Computed values

Crystal & Space group & Case & Functional & Remark & Average bond length change upon relaxation from the ideal cut [%] & Maximum internuclear distance across the wire [Å] \\
\hline
rhodium silicide (RhSi) & No. 198 & free-standing 0.46 nm diameter [100] nanowire, Rh$_{3}$Si$_{3}$ per period, 6 atoms in total & r²SCAN & partly reconstructed from the ideal cut & -3.9 & 2.3 \\
ruthenium silicide (RuSi) & No. 221 & free-standing 0.93 nm diameter [100] nanowire, Ru$_{8}$Si$_{8}$ per period, 16 atoms in total & r²SCAN & magnetic here, unlike the bulk, perhaps spuriously & -1.8 & 8.4 \\
CuAl2 & I4/mcm & free-standing 1.48 nm diameter [110] nanowire, 102 atoms per repeat, as Al68Cu34 & r²SCAN & - & -0.7 & 14.2 \\
tantalum nitride (TaN) & No. 187 & free-standing 1.14 nm diameter [2-1-10] nanowire, Ta$_{14}$N$_{14}$ per period, 28 atoms in total & r²SCAN & magnetic here, unlike the bulk, perhaps spuriously & -2.1 & 10.7 \\